First-principles data

Crystal & System & Method & Remark & Initial-state In 1s binding-energy shift (relative to its element's mean in the defect-free film) [eV] & Initial-state In 1s binding-energy shift (relative to the same atom without the defect) [eV] \\
\hline
non-crystalline InGaZnO4 & In atom (bonded to 4 O; to 5 O without the defect; 2.74 Å from the defect) at an O vacancy (charge 0; the missing O was bonded to 2 In, 1 Ga and 1 Zn; nearest metals Ga at 1.4 Å, In at 2.0 Å, Zn at 2.5 Å, In at 2.7 Å and Zn at 3.2 Å) & DFT (r2SCAN) & not checked against measurements; a learned potential made the glass; with the core hole its sign may differ & -0.28 & -0.04 \\